First-principles data

At the r²SCAN+rVV10 level, AgBSe2 [No. 4] shows an Ag 4d orbital occupancy per atom of 9.8, an occupied Ag 4d band centre relative to the VBM of -3.88 eV, a B 2p orbital occupancy per atom of 2.3, a Se 4p orbital occupancy per atom of 4.3 and an occupied Se 4p band centre relative to the VBM of -3.02 eV.

At the r²SCAN+U level, BiNiNbO5 [P-1] shows a Ni spin moment magnitude (with SOC) of 1.70 μB.

According to r2SCAN, Eu2Fe2Ge2C [No. 12] has a magnetisation μ_0M of 1.26 T and a spin polarization at E_F of 56 %.

According to r2SCAN, Nb4SiB [No. 124] has an imaginary part of the interband dielectric function at 3 eV of 20 and an imaginary part of the interband dielectric function at 5 eV of 12.

According to r2SCAN, intermetallic Sc3NiRh [No. 11] has a stiffness coefficient c44 of 29.1 GPa, a stiffness coefficient c55 of 24.0 GPa, a stiffness coefficient c66 of 39.9 GPa, a stiffness coefficient c15 of -6.7 GPa, a stiffness coefficient c25 of 2.5 GPa and a stiffness coefficient c35 of 0.4 GPa.

At the r²SCAN+rVV10 level, cesium potassium gold phosphide (CsKAu4P2) [No. 119] shows a ΔE_hull of 49 meV/atom, an atomization energy per atom of 3.39 eV per atom, a density of 6.82 g/cm³ and a SOC-corrected formation energy of -0.378 eV per atom.

According to r2SCAN, SmSnF7 [P21/c] has a main component V_zz of the EFG tensor at Sn of -1.28 ×10²¹ V/m² and a (V_xx − V_yy)/V_zz at the Sn site of 0.32.

According to r2SCAN, ZnBeSi2N4 [No. 82] has an energy separation between the two highest valence bands of 0.13 eV.